Computed values

compound	space group	method	crystal density [g/cm³]	formation energy ΔE_cp relative to the most competing phases [meV per atom]	cohesive energy E_c [eV/atom]	density of states at the Fermi level [per eV per atom]
Ti5CN4	R-3m	r²SCAN	5.32	11	6.78	0.39